DFT results

LAK gives ordered Ba$_{0.5}$Sr$_{0.5}$BiO$_3$ (Cm, No. 8) a photon energy at which the absorption coefficient reaches 10 μm⁻¹ of 1.461 eV, a R(589 nm) of 15.18 %, an index of refraction at 589 nm of 1.476, a k at 589 nm of 0.911, an index of refraction at 193 nm of 2.228 and a k at 193 nm of 0.986. B1WC gives Zn2Pb2SSe2Te (Amm2) a photon energy at which the absorption coefficient reaches 10 μm⁻¹ of 2.193 eV, a R(589 nm) of 33.59 %, an index of refraction at 589 nm of 3.739, a k at 589 nm of 0.249, an index of refraction at 193 nm of 1.593 and a k at 193 nm of 1.982. HSE06 hybrid DFT gives ε-molybdenum trioxide (-1.5% (001) biaxial strain) a photon energy at which the absorption coefficient reaches 10 μm⁻¹ of 4.172 eV, a R(589 nm) of 17.62 %, an index of refraction at 589 nm of 2.447, a k at 589 nm of 0.000, an index of refraction at 193 nm of 1.910 and a k at 193 nm of 1.739. As measured, unstrained MoO3 (Pnma) has a refractive index of 2.3. rev-vdW-DF2 gives GeO$_3$Pd (C2/m, No. 12) a photon energy at which the absorption coefficient reaches 10 μm⁻¹ of 3.575 eV, a R(589 nm) of 18.42 %, an index of refraction at 589 nm of 2.480, a k at 589 nm of 0.222, an index of refraction at 193 nm of 1.619 and a k at 193 nm of 0.974.